DFT results

DFT-PBEsol predicts that MgAl₂TiN₄ in P6̄m2 has a compression modulus of 186 GPa.
DFT (LDA) gives a neutral missing silicon atom (site 1 of 5) in GeSi₇ in Amm2 (32-atom simulation cell, Si-rich chemical potentials) (remark: doubtful: it includes the strain energy of another functional's geometry) a formation enthalpy of 3.50 eV.
DFT-PBEsol gives the neutral magnesium self-interstitial in BaSrMgTeO₆ in F4̄3m (40-atom supercell) a largest displacement magnitude among host-lattice atoms of 0.959 Å.
DFT (LDA) gives WTiSi₂ in P6̄m2 a calculated VBM–CBM gap of 0.00 eV.